LaYSb2O8 (I-4) was studied in DFT-r2SCAN, where its Bader volume averaged over La sites equals 17.1 Å3, its Bader volume averaged over Y sites equals 12.3 Å3, its Bader volume averaged over Sb sites equals 10.7 Å3 and its Bader volume averaged over O sites equals 13.9 Å3. BaCa2Ge4 (Immm) was studied in DFT-r2SCAN, where its interband ε2 at 0.5 eV equals 13, its interband ε2 at 0.75 eV equals 16, its interband ε2 at 1 eV equals 12, its interband ε2 at 1.25 eV equals 9.0, its interband ε2 at 1.5 eV equals 8.1 and its interband ε2 at 2 eV equals 11. Within r2SCAN+rVV10 shifted to the HSE06 gap, Cs2Se4TlV (I-42m) is found to have a RI at 589 nm (polarization ⊥ c) of 2.52 and a refractive index along the c axis at 589 nm of 3.46. Within DFT-r2SCAN, Au4Ca2Sr (Immm) is found to have a 400–700 nm absorption cross section per volume of a sphere in water in the small-particle limit of 26 μm²/μm³ and a 700–1350 nm absorption cross section per volume of a sphere in water in the small-particle limit of 9.7 μm²/μm³.